Simulation summary

NiTeSe5 (space group #1) | r2SCAN+rVV10 | ΔHf: -0.11 eV per atom
In2SbSe5 (space group #156) | r2SCAN+rVV10 | ΔHf: -0.49 eV per atom
columbite-type ZrTi2O6 | r2SCAN+U | ΔHf: -3.48 eV per atom
Hf2N2Se (space group Immm) | HSE06 hybrid DFT | ΔHf: -1.75 eV per atom
TiIrF5 (space group #15) | r2SCAN+U | ΔHf: -2.42 eV per atom
Mg5Be7As8 (space group #156) | r2SCAN+rVV10 | ΔHf: -0.45 eV per atom
LaMoN3 (space group #159) | r2SCAN meta-GGA | ΔHf: -0.99 eV per atom
Pb2BiInTeSe3 (space group #47) | r2SCAN+rVV10 | ΔHf: -0.45 eV per atom
CuMgCrTe3 (space group #162) | r2SCAN+rVV10 | ΔHf: -0.47 eV per atom
VRhBi (space group F-43m) | r2SCAN+rVV10 | ΔHf: -0.12 eV per atom
Sc4Mg3Ag3 (space group P4/mmm) | r2SCAN meta-GGA | ΔHf: -0.16 eV per atom
Th2COTe (space group I-4m2) | r2SCAN+rVV10 | ΔHf: -2.05 eV per atom